- CaGa3Al4 (space group P4/mmm): PBEsol ΔEf -0.17 eV per atom
- BaZrP2 (space group R-3m): GAM calculated band gap 0.00 eV
- SrPdF6 (space group R-3): r2SCAN mean atomic volume 15.2 Å³/atom
- RbNaZn2P2 (space group P-3m1): HSE06 calculated Eg^dir 1.659 eV
- Cd2Zn4Se3Te3 (space group P3m1): OFR2 (remark: doubtful: the gap is so narrow that the bands may be inverted) harmonic mean of the directional hole effective masses 0.255 m_0
- BeHg2ZnTe4 (space group R3m): r2SCAN electron effective mass m* 0.05 m_0
- Zn5S3Te2 (space group Imm2): Stillinger-Weber (force field) bulk modulus B 94 GPa
- Mg2NiZn3 (space group R-3m): r2SCAN mean atomic volume 14.9 Å³/atom
- Ca4Zn (space group I4/mmm), in the unit cell of Sr4Zn: PBEsol wavenumber of the lowest-lying optical phonon at the Brillouin zone centre (negative if imaginary) 48.21 cm⁻¹
- Cr2MoVN4 (space group P3m1): TM ΔEf -0.69 eV per atom
- KB2TaO6 (space group R-3): PBEsol mean atomic volume 12.6 Å³/atom
- Zn2SnSiO6 (space group R3): PBEsol electron effective mass m* 0.25 m_0
- CsRbN3I (space group P42_12): PET-MAD-S 1.6 (machine-learned potential) bulk modulus B 16 GPa
- Al3NP2 (space group P3m1), (0001) in-plane biaxial strain of -3%, no out-of-plane cell relaxation: HSE06 calculated Eg^dir 0.800 eV, E_strained − E_unstrained 24.27 meV atom⁻¹, mean biaxial stress (tension positive) -8.247 GPa
- LaPd4Al3 (space group R-3m): HSE06 calculated band gap 0.00 eV
- Rb5AgSOTe (space group P4mm): r²SCAN+D3(BJ)-ATM (remark: doubtful) harmonic mean of the directional hole effective masses 2.796 m_0
- Hf3SnO8 (space group P-43m): r2SCAN (remark: without LO-TO splitting) highest optical phonon frequency at Γ 740 cm⁻¹
- PdAuZn (space group I4mm): AM05 ΔEf -0.35 eV per atom
- AuGeAs2 (space group C2/m), (100) in-plane biaxial strain of +3%, no out-of-plane cell relaxation: r2SCAN wavenumber of the lowest-lying optical phonon at the Brillouin zone centre (negative if imaginary) 23.26 cm⁻¹
- B3 beryllium monosulfide, (110) in-plane biaxial strain of +2%, no out-of-plane cell relaxation: GW (G0W0 from PBEsol) calculated band gap 4.39 eV [experiment: unstrained BeS (F-43m): band gap 5.5 eV]
- LiScC (space group F-43m), uniaxially strained by -1% along [111]: PBE0 calculated Eg^dir 2.344 eV
- Sr2Cu (space group I4/mcm): r2SCAN ΔEf 0.06 eV per atom
- BeMg3SeTeS2 (space group Cm), uniaxially strained by -1.6% along [010]: PBEsol E_strained − E_unstrained 1.064 meV atom⁻¹, uniaxial stress (+ tensile, − compressive) -0.919 GPa
- W4Ni3 (space group P6/mmm): PBEsol bulk modulus B 299 GPa